{"compound": "amorphous gallium-zinc oxide (1:1 Ga:Zn)", "system": "O atom (bonded to 2 Ga and 1 Zn; 2.44 Å from the defect) at an O vacancy holding one H (charge -1; as H on metal; the missing O was bonded to 2 Ga and 1 Zn; nearest metals Ga at 1.2 Å, Ga at 1.8 Å, Zn at 2.1 Å, Ga at 3.4 Å and Ga at 3.7 Å)", "method": "r2SCAN meta-GGA", "remark": "not checked against measurements; a learned potential made the glass; metals trap two of the electrons; without the cell's charged background, about 0.2 eV higher per unit of positive charge; with the core hole its sign may differ", "initial-state O 1s core-level binding energy shift relative to the O average in the defect-free film [eV]": -0.05, "initial-state contribution to the O 1s binding energy shift, referenced to the same atom with no defect present [eV]": 0.00}